Formula & Space group & Method & Remark & Result \\
\hline
Sc₂PbZrO₆ & #123 & mBJ & doubtful & hole mass (harmonic mean over directions) 1.456 m_e \\
Hf₂CO & #166 & DFT (LDA) & - & density of states within about 0.2 eV of the Fermi level 0.265 states/eV per atom; mean Fermi velocity 6.825 10⁵ m/s \\